Simulation summary

Calculations on LaTaN2O [Fmmm, #69] (starting from orthorhombic Fmmm) with HSE06 hybrid DFT yield a lattice constant a of 7.885 Å, a lattice constant b of 7.999 Å, a lattice constant c of 8.241 Å, a density of 9.300 g/cm³, a mean distance to the nearest neighbour of 2.139 Å and a shortest distance from Ta to another atom of 2.032 Å.